DFT results

compound & symmetry & method & remark & energy of mixing from CrAu4 and MoAu4 in the I4/m structure [meV/atom] \\
\hline
Au12MoCr2 & I4/m & r2SCAN-L & doubtful: it includes the strain energy of another functional's geometry & -22.44 \\